Calculated properties

With r2SCAN, we obtain for In4ZnMg2Sr (R-3m, rhombohedral) a mean atoms-in-molecules (AIM) charge on Sr of 1.35 e, a mean atoms-in-molecules (AIM) charge on Mg of 1.37 e, a mean atoms-in-molecules (AIM) charge on Zn of -0.15 e and a mean atoms-in-molecules (AIM) charge on In of -0.98 e.
With r2SCAN, we obtain for La5In (Cmmm) an energy width ΔE of the hyperbolic window of 0.00 eV and a mean imaginary part of the interband dielectric function from 800 to 2500 nm of 59.
With r2SCAN, we obtain for RhAuSb4 (P21/c) a Vzz(Rh) of -3.89 ×10²¹ V/m² and an asymmetry parameter η of the Rh EFG tensor of 0.69.
Calculations on the 193Ir Mössbauer spectrum of AuIrNi2 (P4/mmm, tetragonal) with r2SCAN yield an iridium isomer shift referenced to metallic iridium of 0.52 mm/s.
With r2SCAN, we obtain for monoclinic V6C5 (C2/m, monoclinic) a real part of the dielectric function at 633 nm of -1.0 and an Im(ε) at 633 nm of 22.
Calculations on C3H4KN3O4 (C2/m, monoclinic) with r2SCAN+rVV10 yield a distance to the convex hull of 1 meV/atom, a crystal binding energy relative to isolated atoms of 4.88 eV per atom and a ρ_calc of 2.04 g/cc.
With r2SCAN, we obtain for AlGaAg (C2/m, monoclinic) a mean atoms-in-molecules (AIM) charge on Ag of -0.50 e, a mean atoms-in-molecules (AIM) charge on Ga of -0.38 e and a mean atoms-in-molecules (AIM) charge on Al of 0.88 e.
With r2SCAN, we obtain for In4La (Imma, orthorhombic) an unscreened Drude plasma frequency ħω_p of 3.99 eV, a lowest bare plasma energy over all polarisations of 3.65 eV, a lowest plasmon frequency of 11.77 eV, a −Re(ε)/Im(ε) at a wavelength of 633 nm of 0.73, a solar-weighted absorptance of an optically thick sample of 28 % and a daylight transmittance of a 10 nm film of 20 %.
With r2SCAN, we obtain for ZnPd6Ba2Ge (C2/m, monoclinic) a plasma frequency ωp of 2.81 eV, a r.m.s. Fermi speed of 4.76 ×10⁵ m/s, a ρλ of 31.3 ×10⁻¹⁶ Ω m², a plasma frequency along the direction where it is lowest of 2.42 eV, a maximum plasma energy ħω_p of 3.06 eV and a figure of merit ρλ along the optimal transport axis of 26.2 ×10⁻¹⁶ Ω m².
With r2SCAN+rVV10, we obtain for RbYScBr6 (P-31c) a first-neighbor distance r(Sc–Br) of 2.75 Å, a first-neighbor distance r(Y–Br) of 2.80 Å and a first-neighbor distance r(Rb–Br) of 3.36 Å.
Calculations on C6H15NO2 (P-1, triclinic) with r2SCAN+rVV10 yield a mean atoms-in-molecules (AIM) charge on C of 0.31 e, a mean atoms-in-molecules (AIM) charge on H of 0.13 e, a mean atoms-in-molecules (AIM) charge on O of -1.29 e and a mean atoms-in-molecules (AIM) charge on N of -1.19 e.
With r2SCAN, we obtain for Ga2MgY2 (P4/mbm, tetragonal) an imaginary part of the dielectric constant due to interband transitions at 3 eV of 9.8 and an imaginary part of the dielectric constant due to interband transitions at 5 eV of 7.0.
With r2SCAN, we obtain for Ag2Mg3Y3 (P-62m, hexagonal) a stiffness coefficient c11 of 73.8 GPa, a stiffness coefficient c12 of 45.5 GPa, a stiffness coefficient c13 of 44.6 GPa, a stiffness coefficient c33 of 65.5 GPa and a stiffness coefficient c44 of 9.7 GPa.
With r2SCAN, we obtain for Al3Sr (P6_3/mmc, hexagonal) a real part of the dielectric function at 633 nm of -9.4 and an Im(ε) at 633 nm of 22.
With r2SCAN, we obtain for GaHfRh2 (Fm-3m, cubic) a N_4d(EF) of Rh in states/(eV·Rh atom) of 0.81, a N_5d(EF) of Hf in states/(eV·Hf atom) of 0.46, a N_4s(EF) of Ga in states/(eV·Ga atom) of 0.026 and a N_4p(EF) of Ga in states/(eV·Ga atom) of 0.45.
Calculations on Sn2GaNb5 (I4/mcm, tetragonal) with r2SCAN yield a N_4d(EF) of Nb in states/(eV·Nb atom) of 0.75, a N_4s(EF) of Ga in states/(eV·Ga atom) of 0.013, a N_4p(EF) of Ga in states/(eV·Ga atom) of 0.14, a N_5s(EF) of Sn in states/(eV·Sn atom) of 0.016 and a N_5p(EF) of Sn in states/(eV·Sn atom) of 0.12.
Calculations on W2CuYO8 (P-1, triclinic) with r2SCAN yield an electron effective mass of 1.80 m_0.
Calculations on BiIn2Sr5 (I4/mcm, tetragonal) with r2SCAN yield a shear modulus μ of 15.1 GPa, a Young's modulus (Y) of 37.6 GPa, a Poisson's ratio ν of 0.25, a ρ_calc of 4.70 g/cc, a modulus of hydrostatic compression of 24.5 GPa and an elastic anisotropy index Aᵁ of 1.3.
Calculations on Cu4MgSr2Ge3 (P-4m2, tetragonal) with r2SCAN yield an imaginary part of the dielectric constant due to interband transitions at 0.5 eV of 59, an imaginary part of the dielectric constant due to interband transitions at 0.75 eV of 33, an imaginary part of the dielectric constant due to interband transitions at 1 eV of 24, an imaginary part of the dielectric constant due to interband transitions at 1.25 eV of 18, an imaginary part of the dielectric constant due to interband transitions at 1.5 eV of 16 and an imaginary part of the dielectric constant due to interband transitions at 2 eV of 9.8.
With r2SCAN, we obtain for Ga4Ir2NiCa (R-3m, rhombohedral) an atomic volume of 17 Å³/atom.
With r2SCAN, we obtain for SnZn2Mg6 (Immm, orthorhombic) a DOS at the Fermi level of 0.36 per eV per atom.
Calculations on Mn3GeC (Cmcm, orthorhombic) with r2SCAN yield a stiffness coefficient c11 of 236 GPa, a stiffness coefficient c12 of 83.6 GPa, a stiffness coefficient c13 of 74.9 GPa, a stiffness coefficient c22 of 190 GPa, a stiffness coefficient c23 of 84.9 GPa and a stiffness coefficient c33 of 238 GPa.
Calculations on Al3AgTi2 (R-3m, rhombohedral) with r2SCAN yield a compression modulus of 121 GPa.
With r2SCAN+rVV10, we obtain for UAgKTe3 (Cmcm, orthorhombic) a first-neighbor distance r(Ag–Te) of 2.76 Å, a first-neighbor distance r(U–Te) of 3.09 Å and a first-neighbor distance r(K–Te) of 3.53 Å.